Within r2SCAN+rVV10, the (110) surface of Ti2Fe (space group I4/mmm) (8.3 Å film) is found to have a vacuum work function of 4.21 eV.
Within EV93, AgNi2Zr2(100) surface (space group P4/mbm, no. 127) (10.5 Å film) is found to have a vacuum work function of 3.11 eV.
Tc2P3(100) surface (space group C2/m, no. 12) (5.1 Å film) was studied in vdW-DF2, where its vacuum work function equals 5.17 eV.
A sheet of PtPdTe3Se (space group P3m1) (2 layers) was studied in r2SCAN+D3(BJ) (remark: doubtful), where its vacuum work function equals 5.44 eV.
A two-dimensional (2D) nanosheet of SnNi2Te2 (space group P63/mmc, no. 194) (1 layer) was studied in HSE06+D3(BJ), where its vacuum work function equals 5.23 eV.
Within r2SCAN+SOC, the (10-10) surface of MgLaPd2Ge2 (space group P-3m1) (11.2 Å film) is found to have a vacuum work function of 4.39 eV.
Within HSE03, the (10-10) surface of MgRh3In2 (space group P-3m1) (7.7 Å film) (remark: doubtful: the k-mesh, or the interpolation on it, may be too coarse) is found to have a vacuum work function of 4.28 eV.
NbTi(110) surface (space group P4/mmm, no. 123) (7.2 Å film) was studied in PBEsol, where its vacuum work function equals 4.81 eV.
Within r2SCAN, the (010) surface of YRh2Bi2 (space group Pmmn) (7.1 Å film) is found to have a vacuum work function of 3.86 eV.
Within PBEsol, ZnNi4(10-11) surface (space group R-3m, no. 166) (8.6 Å film) is found to have a vacuum work function of 4.73 eV.
Within HSE06, Sn4Rh(101) surface (space group P4/nbm, no. 125) (8.5 Å film) is found to have a vacuum work function of 4.44 eV.
PdTa(100) surface (space group P4/nmm, no. 129) (8.2 Å film) was studied in MS1, where its vacuum work function equals 3.99 eV.
Within HSE06, Zn5Ag2Ni(100) surface (space group I4/mmm, no. 139) (4.0 Å film) is found to have a vacuum work function of 4.05 eV.
Within r2SCAN, the (11-20) surface of YAuSi (space group P63mc) (10.6 Å film) is found to have a vacuum work function of 4.07 eV.
The (10-10) surface of Zr3Rh2NiGa3 (space group P-62m) (6.2 Å film) was studied in r2SCAN, where its vacuum work function equals 3.78 eV.
Within PBEsol, the (010) surface of HfPdSi2 (space group Pmc21) (20.9 Å film) is found to have a vacuum work function of 3.39 eV.
Zn4AuCa5(110) surface (space group P4/mmm, no. 123) (5.1 Å film) was studied in r2SCAN+D3(BJ)-ATM, where its vacuum work function equals 2.82 eV.
Within HSE06, GaPt2Si(001) surface (space group P21/m, no. 11) (6.2 Å film) is found to have a vacuum work function of 3.84 eV.
The (0001) surface of Ti4Al3 (space group P63/m) (6.7 Å film) was studied in HSE06, where its vacuum work function equals 4.43 eV.
The (001) surface of In3Se2S2 (space group C2/m) (13.3 Å film) was studied in HSE06, where its vacuum work function equals 4.57 eV.
Within HISS, Cr4Mo3(110) surface (space group I4/mmm, no. 139) (4.2 Å film) is found to have a vacuum work function of 4.69 eV.
Within r2SCAN+SOC, the (100) surface of Sr4Sb2N (space group I4/mmm) (5.0 Å film) is found to have a vacuum work function of 3.43 eV.
FeRu2Nb(110) surface (space group P4/mmm, no. 123) (8.8 Å film) was studied in r2SCAN, where its vacuum work function equals 4.62 eV.
Within HSE03+SOC, the (100) surface of Pd2AuGa2 (space group P4/mbm) (10.7 Å film) is found to have a vacuum work function of 4.85 eV.